Simulation summary

With r2SCAN, we obtain for a Ga atom (neighbours O at 1.85, 1.87 and 1.87 Å; nearest metal Ga at 3.15 Å; 1.87 Å from the defect) with the most spin in its sphere at an O vacancy (charge +1; the missing O was bonded to 1 In, 1 Ga and 1 Zn; nearest metals Ga at 1.9 Å, In at 2.1 Å, Zn at 2.2 Å, Ga at 3.6 Å and Ga at 3.7 Å) in amorphous InGaZnO4 (cooled at 3 K/ps) (remark: a learned potential made the glass; this form is never the stable one in HSE06) an atomic s spin population ρ_s in the PAW sphere of 0.126 electrons, a p component of the local spin magnetization in the PAW sphere of 0.110 electrons and a d-projected spin population within the atomic PAW sphere of 0.003 electrons.